First-principles data

r2SCAN+SOC run on hexagonal lutetium monotelluride (LuTe) in P-6m2, no. 187 finished: theoretical electronic band gap = 0.00 eV